TaCo4Al3 (space group I4/mmm, No. 139)
functional: DFT-r2SCAN
sizes of spin moments (with spin-orbit coupling, Co): 0.77 μB
net spin moment (with spin-orbit coupling): 2.27 μB per formula unit

RbCrUO6 (space group P2_1/c, No. 14)
functional: r2SCAN+U
sizes of spin moments (with spin-orbit coupling, Cr): 0.80 μB

BaPdNp2S4 (space group Cmcm, No. 63)
functional: DFT-r2SCAN
sizes of spin moments (with spin-orbit coupling, Np): 3.49 μB

Rb2PaUSe6 (space group Fm-3m, No. 225)
functional: r2SCAN+rVV10
sizes of spin moments (with spin-orbit coupling, U): 1.16 μB

NaIn2NpCl6 (space group C2/m)
functional: r2SCAN+rVV10
sizes of spin moments (with spin-orbit coupling, Np): 3.54 μB
net spin moment (with spin-orbit coupling): 3.88 μB per formula unit

AgCuSnSe4 (space group Imma, No. 74)
functional: DFT-r2SCAN
sizes of spin moments (with spin-orbit coupling, Cu): 0.17 μB

CrPaO4 (space group Pbcn, No. 60)
functional: r2SCAN+U
sizes of spin moments (with spin-orbit coupling, Cr): 2.39 μB

Cs2PuI2Cl4 (space group C2/m, No. 12)
functional: r2SCAN+U
sizes of spin moments (with spin-orbit coupling, Pu): 3.74 μB

TaCoRh2 (space group P4/mmm, No. 123)
functional: DFT-r2SCAN
sizes of spin moments (with spin-orbit coupling, Ta): 0.20 μB
sizes of spin moments (with spin-orbit coupling, Co): 1.70 μB
sizes of spin moments (with spin-orbit coupling, Rh): 0.18 μB
net spin moment (with spin-orbit coupling): 1.60 μB per formula unit

HfZr2Co2Pd2As4 (space group Pm, No. 6)
functional: DFT-r2SCAN
sizes of spin moments (with spin-orbit coupling, Co): 0.82 μB

WCrIr2 (space group I4/mmm, No. 139)
functional: DFT-r2SCAN
sizes of spin moments (with spin-orbit coupling, W): 0.28 μB
sizes of spin moments (with spin-orbit coupling, Cr): 2.20 μB

GdCrI6 (space group C2, No. 5)
functional: r2SCAN+U+rVV10
sizes of spin moments (with spin-orbit coupling, Gd): 6.99 μB
sizes of spin moments (with spin-orbit coupling, Cr): 3.22 μB
net spin moment (with spin-orbit coupling): 10.00 μB per formula unit